At the rMS-RPBEl level, a (10$\bar{1}$0)-oriented slab of La$_3$CoAl$_3$Si$_2$ (about 12 Å thick (on the ordered crystal's own axes), with Y for the outermost La) shows a density of states within about 0.2 eV of the Fermi energy of 0.497 states/eV per atom.
At the r²SCAN+SOC level, the hexagonal Sc$_3$Pd$_2$Al$_3$Si(10$\bar{1}$0) surface (P$\bar{6}$2m) (6.1 Å film) (remark: doubtful) shows a density of states within about 0.2 eV of the Fermi energy of 0.732 states/eV per atom.
At the GGA-PBEsol level, the rhombohedral Eu$_2$PBr(10$\bar{1}$0) surface (R$\bar{3}$m) (7.3 Å film) shows a density of states within about 0.2 eV of the Fermi energy of 1.831 states/eV per atom, a spin polarisation near the Fermi level of 99.84 % and a largest atomic spin magnetic moment of 6.914 μB.
At the HSE level, the rhombohedral Ta$_3$C$_2$(11$\bar{2}$0) surface (R$\bar{3}$m) (9.4 Å film) shows a density of states within about 0.2 eV of the Fermi energy of 0.441 states/eV per atom.
At the DFT-LDA level, the tetragonal AuAgIn$_4$(101) surface (P4/mmm) (7.6 Å film) shows a density of states within about 0.2 eV of the Fermi energy of 0.456 states/eV per atom.
According to rMS-RPBEl, the (001) surface of TaSn (P213) (10.8 Å film) has a density of states within about 0.2 eV of the Fermi energy of 0.484 states/eV per atom.
At the OFR2 level, tetragonal Ta$_4$WCr (P4/mmm) shows a density of states within about 0.2 eV of the Fermi energy of 1.068 states/eV per atom.
According to rMS-RPBEl, a (110)-oriented slab of ScPtSn (about 9 Å thick, with Pd for the outermost Pt) has a density of states within about 0.2 eV of the Fermi energy of 0.720 states/eV per atom.
At the r²SCAN+D3(BJ)-ATM level, hexagonal YAgAl (P$\bar{6}$m2) shows a density of states within about 0.2 eV of the Fermi energy of 0.427 states/eV per atom.
At the optB88-vdW level, the tetragonal LaIr$_4$Ge$_6$(001) surface (I$\bar{4}$2m) (8.9 Å film) shows a density of states within about 0.2 eV of the Fermi energy of 0.435 states/eV per atom.
According to DFT-LDA, the orthorhombic Sc$_2$Ni$_2$Si(100) surface (Immm) (7.8 Å film) has a density of states within about 0.2 eV of the Fermi energy of 0.825 states/eV per atom.
At the GGA-PBEsol level, YHfNi2Al4 (Amm2) shows a density of states within about 0.2 eV of the Fermi energy of 0.290 states/eV per atom, a Voigt–Reuss–Hill shear modulus of 75.85 GPa, a VRH Young's modulus of 188.2 GPa, a ν$_H$ of 0.241, a polycrystalline P-wave velocity of 5.918 km s⁻¹ and a transverse sound velocity v$_t$ of the polycrystalline aggregate of 3.458 km s⁻¹.
According to HSE, the hexagonal MoRu$_7$(11$\bar{2}$0) surface (P$\bar{6}$m2) (5.4 Å film) has a density of states within about 0.2 eV of the Fermi energy of 0.917 states/eV per atom.
According to vdW-DF, tetragonal Sc$_3$Co$_2$Zn (P4/mmm) has a density of states within about 0.2 eV of the Fermi energy of 0.580 states/eV per atom.
According to BLYP, the (110) surface of Sc3Au2Cu (P4/mmm) (7.0 Å film) has a density of states within about 0.2 eV of the Fermi energy of 0.944 states/eV per atom.
At the HSE level, the cubic MgRuCoSi(110) surface (F$\bar{4}$3m) (6.2 Å film) shows a density of states within about 0.2 eV of the Fermi energy of 0.353 states/eV per atom.